First-principles data

With r2SCAN ΔSCF on r2SCAN+rVV10 geometries, we obtain for an N atom (in CH6AlN2; bonded to 2 H and N, and to Si of the surface) of the adsorbed product of the step O-AlMe2* + N2H4 → O-AlMe(NHNH2)* + CH4 (earlier: AlMe3 monomer binds at O-H and loses Me as CH4) on α-cristobalite SiO2(101) with 4.9 single silanols per nm² (coverage 0.61 per nm²) (remark: not checked against measurements; the product may have lower forms) a BE(N 1s) − BE(N 1s, N bonded to 2 H and N in N2H4 gas) of 1.17 eV, an initial-state N 1s binding energy shift with respect to N bound to 2 H and another N in gaseous N2H4 of 2.66 eV and a final-state contribution to the N 1s core-level shift relative to N bonded to 2 H and N in gas-phase N2H4 of -1.49 eV. Calculations on Zr(NEtMe)4 adsorbed on hydroxylated β-Ga2O3(010), with 5.8 terminal OH and 5.8 bridging OH per nm² (undissociated, 0.49 molecules/nm²) with r2SCAN+rVV10 (remark: at best metastable, as a reacted form is lower in r2SCAN+rVV10) yield a shortest interfacial Zr-O bond, adsorbate Zr to substrate O of 2.45 Å, a shortest hydrogen bond donated by surface O-H groups, H···N distance of 1.78 Å, a largest adsorption-induced change in Zr-N bond length of 0.072 Å and a largest adsorption-induced change in C-N bond length of 0.019 Å.